Calculated properties

| compound | space group | system | theory | remark | ²⁹Si a_iso [MHz] | ²⁹Si anisotropic HFCC A_aniso (A∥ = A_iso + 2A_aniso) [MHz] |
|---|---|---|---|---|---|---|
| diamond cubic elemental silicon | Fd-3m | Fe_i-Ga_Si, charge 0, spin 3/2, about C3v symmetry, nucleus: Si with 4 Si at 2.35 to 2.39 Å and 1 Fe at 2.79 Å, 2.79 Å from the atom with the most spin, mean of 3 alike | DD-PBE0 on HSE06 geometries | the isotropic part lacks core polarization | -5.78 | 0.82 |